Task: estimate the r2SCAN ΔSCF on r2SCAN+rVV10 geometries result for an O atom (in C2H6AlO3; bonded to 2 O) of the adsorbed product of the step O-AlMe2* + O3 → O-AlMe(OOOMe)* (earlier: AlMe3 monomer binds at O-H and loses Me as CH4) on hydroxylated α-Al2O3(0001), with 15.3 bridging OH per nm² (coverage 0.73 per nm²) (remark: its lab check passed, but had no case like this; the product may have lower forms; less sure, as electrons probably drifted into a level that the hole pulls down).
Answer: O 1s BE (vs. E_vac of the adsorbate-free surface, one-point calibration to experiment) 538.51 eV, EB(O 1s) − EB(substrate O 1s) 4.27 eV and final-state term of ΔEB(O 1s) relative to the substrate peak 0.20 eV

Task: estimate the HSE06 ΔSCF on r2SCAN+rVV10 geometries result for a surface O atom (bonded to Si, and to Si of the adsorbate; 0.8 Å below the adsorbate-free surface's top heavy atom) beside reacted SiH2I2 (split into HI2Si (on O) and H (on Si)) on dried a-SiO₂ slab with a free OH coverage of 1.4 nm⁻² and strained Si exposed at the surface (at a coverage of 0.69/nm²) (remark: its lab check passed, but had no case like this; one small patch, and a learned potential made the glass; the surface is metastable, as it has a lower form; other products may be lower).
Answer: O 1s BE (vs. E_vac of the adsorbate-free surface, one-point calibration to experiment) 537.81 eV and EB(O 1s) − EB(substrate O 1s) -0.35 eV

Task: estimate the PBEsol ΔSCF on r2SCAN+rVV10 geometries result for an O atom (bonded to C, and to Ru of the surface) of intact adsorbed HCOOH on uncovered (0001) face of ruthenium (at a coverage of 0.99/nm²) (remark: at best metastable, as a reacted form is lower).
Answer: Fermi-referenced O 1s XPS binding energy calibrated to a single measured peak 532.34 eV

Task: estimate the HSE06 ΔSCF on r2SCAN+rVV10 geometries result for a surface O atom (bonded to 2 Hf, and to Hf of the adsorbate; level with the adsorbate-free surface's top heavy atom) beside the adsorbed product of the step Hf(NEtMe)4 → Hf(NEtMe)3* + NEtMe* on pristine (1̄11) facet of m-HfO₂ (at a coverage of 0.76/nm²) (remark: its lab check passed, but had no case like this; the product may have lower forms).
Answer: O 1s BE (vs. E_vac of the adsorbate-free surface, one-point calibration to experiment) 535.39 eV and EB(O 1s) − EB(substrate O 1s) -0.09 eV

Q: What does HSE06 ΔSCF on r2SCAN+rVV10 geometries give for a surface O atom (bonded to 3 Zr, and to Mo of the adsorbate; 1.2 Å below the adsorbate-free surface's top heavy atom) beside the adsorbed product of the step MoO2Cl2 → MoO2Cl* + Cl* on bare monoclinic ZrO2(-111) (coverage 0.75 per nm²) (remark: its lab check passed, but had no case like this; the product may have lower forms)?
A: The O 1s BE (vs. E_vac of the adsorbate-free surface, one-point calibration to experiment) is 535.34 eV and the EB(O 1s) − EB(substrate O 1s) is 0.17 eV.

Task: estimate the PBEsol ΔSCF on r2SCAN+rVV10 geometries result for a surface O atom (bonded to Zn and 2 Ga; 0.9 Å below the surface's top heavy atom) of bare amorphous InGaZnO4 (remark: its lab check passed, but had no case like this; one small patch, and a learned potential made the glass).
Answer: O 1s core ionization energy (vacuum-level reference, calibrated using one measured peak) 537.25 eV and EB(O 1s) − EB(substrate O 1s) 1.16 eV